Simulation summary

scandium gallium nitride Sc3Ga2N5 in C2/m, in the Sc3In2N5 lattice / WC / theoretical band gap 1.0 eV
sodium aluminum germanide NaAlGe in F-43m / DFT-PBEsol / Poisson's ratio (Hill average) 0.215 / longitudinal speed of sound in a polycrystal 5.366 km/s / transverse speed of sound in a polycrystal 3.234 km/s / elastic Debye temperature 386.3 K
Y2NBr3 in C2/m / PET-OMAD-S (machine-learned potential) / bulk modulus 17 GPa
Eu2O2Se in P-3m1, -1% uniaxial strain along [11-20] / DFT-PBEsol / magnetic moment 2.4 μB/atom
NbGa intermetallic in P21/m / DFT-r2SCAN / density of states within about 0.4 eV of the Fermi level 0.290 states/eV per atom
Al2S2Se in Imm2 / PET-OMAD-S (machine-learned potential) (remark: without LO-TO splitting) / highest zone-center phonon 435 cm-1
indium gallium arsenide In5GaAs6 in P-4m2 / DFT-r2SCAN / lowest optical phonon at the zone centre (negative if imaginary) 40.43 cm⁻¹ / lattice thermal conductivity across the c axis at 300 K 17.45 W/(m K)
cesium potassium sulfide CsKS in P42/mmc / SG4 / elastic Debye temperature 134.2 K
Ti4InO2S in P-6m2 / LDA (VWN) (remark: doubtful: the average over energy may be far from the value at the Fermi level itself, and can even change the other way) / density of states within about 0.2 eV of the Fermi level 0.665 states/eV per atom
MgAc2O4 in I4/mmm / DD-RSH-CAM / theoretical band gap 5.1 eV
CdGeO3 (cadmium metagermanate) in R-3c / BEEF-vdW / electron effective mass 0.16 m_e
HfIrGa5 intermetallic in P4/mmm / DFT-HSE06 / theoretical band gap 0.0 eV
Ca3MgPAsI2 in Pm / DFT-r2SCAN / longitudinal speed of sound in a polycrystal 4.087 km/s / transverse speed of sound in a polycrystal 2.385 km/s / elastic Debye temperature 254.8 K
Nb4VRu intermetallic in P4/mmm / DFT-r2SCAN / density of states within about 0.2 eV of the Fermi level 0.878 states/eV per atom / Drude plasma energy (mean over directions) 6.001 eV / Drude plasma energy (in the basal plane) 6.531 eV / Drude plasma energy (along c) 4.769 eV / resistivity times mean free path, ρλ (mean over directions) 7.733 10⁻¹⁶ Ω m² / resistivity times mean free path, ρλ (in the basal plane) 6.424 10⁻¹⁶ Ω m²
tantalum carbide TaC2 in P6/mmm / MS1 / formation energy 1.5 eV/atom
Al3BP4 in P-4m2 / MACE-MPA-0 (machine-learned potential) / volume 18 Å³/atom
Th2NBiO in P3m1 / DFT-r2SCAN / density 10.55 g/cm³ / mean distance to the nearest neighbour 2.531 Å / lattice constant a 4.125 Å / lattice constant c 7.510 Å / mean distance from the Bi site to its 12 nearest neighbours 3.519 Å
rubidium manganese bromide Rb2MnBr4 in I4/mmm / r2SCAN+rVV10 (remark: not the ground state) / magnetic moment 0.7 μB/atom
Ba2MnTeO6 in Fm-3m / DFT-PBEsol (remark: not the ground state; without LO-TO splitting) / highest zone-center phonon 565 cm-1
BaCu2As2 in P4/mmm, on the lattice of BaPd2As2 / DFT-PBEsol / lowest optical phonon at the zone centre (negative if imaginary) 64.68 cm⁻¹
Ir4Co in R-3m / DFT-HSE06 / density of states within about 0.2 eV of the Fermi level 0.620 states/eV per atom / spin polarisation near the Fermi level 11.55 % / largest spin moment on one atom 2.262 μB
TeI3 in Cm / optB88-vdW / volume 44 Å³/atom
SrHg2Si2 in I4/mmm / DFT-r2SCAN / volume 23 Å³/atom
magnesium manganese mercury sulfide Mg3Mn2HgS6 in P3m1 / DFT-r2SCAN (remark: not the ground state) / electron effective mass 0.33 m_e